Simulation summary

r2SCANh gives GeSi11C12 (space group No. 157) a calculated E_gap with SO coupling of 3.23 eV, a volumetric mass density of 3.50 g/cm^3 and a signed distance to the hull of all other phases (positive above) of 36 meV/atom.